Hf4 N5 Rb1 in R-3m; r2SCAN+rVV10; dominant facet family's share of the equilibrium crystal shape (ECS) area: 57 %; elongation of the equilibrium crystal shape: 1; Wadell sphericity of the Wulff polyhedron: 0.68
K2 O13 W4 in P-3; r2SCAN+rVV10 (remark: with most of the surface rearranged); dominant facet family's share of the equilibrium crystal shape (ECS) area: 55 %; elongation of the equilibrium crystal shape: 1; formation energy at a particle size of 5 nm: -2.297 eV atom⁻¹
KLiNb2O4 in P-3m1; r2SCAN; dominant facet family's share of the equilibrium crystal shape (ECS) area: 57 %; elongation of the equilibrium crystal shape: 1; Wadell sphericity of the Wulff polyhedron: 0.76
Hf5 K1 S24 Sb4 Ta3 in P312; r2SCAN; dominant facet family's share of the equilibrium crystal shape (ECS) area: 76 %; elongation of the equilibrium crystal shape: 1
B6 Mg2 Na1 Sc2 in P-6m2; r2SCAN+rVV10; dominant facet family's share of the equilibrium crystal shape (ECS) area: 55 %; elongation of the equilibrium crystal shape: 1; Wadell sphericity of the Wulff polyhedron: 0.77; formation energy at a particle size of 5 nm: -0.375 eV atom⁻¹
Cs4 Pt1 Sn9 in P2/c; r2SCAN+rVV10; dominant facet family's share of the equilibrium crystal shape (ECS) area: 29 %
Cs12Br13 in C2/m; r2SCAN+rVV10; dominant facet family's share of the equilibrium crystal shape (ECS) area: 48 %; elongation of the equilibrium crystal shape: 1.12
As3 Cu1 Si17 in Pm; r2SCAN; dominant facet family's share of the equilibrium crystal shape (ECS) area: 67 %
Ba3 O14 in Amm2; r2SCAN+rVV10; dominant facet family's share of the equilibrium crystal shape (ECS) area: 58 %; elongation of the equilibrium crystal shape: 1.01
Hf1 Mo2 O8 in P6₃/m; r2SCAN; dominant facet family's share of the equilibrium crystal shape (ECS) area: 70 %; Wulff shape flatness: 1
O17 V2 W4 in P2/m; r2SCAN (remark: with most of the surface rearranged); dominant facet family's share of the equilibrium crystal shape (ECS) area: 50 %; elongation of the equilibrium crystal shape: 1.42
InHf2GeTe2 in P63/mmc, face: (0 0 1); r2SCAN+rVV10; dominant facet family's share of the equilibrium crystal shape (ECS) area: 50 %; Wulff shape flatness: 2.19; elongation of the equilibrium crystal shape: 1; formation energy at a particle size of 5 nm: -0.557 eV atom⁻¹; contribution of {0001} to the surface area of the equilibrium crystal shape (ECS): 50 %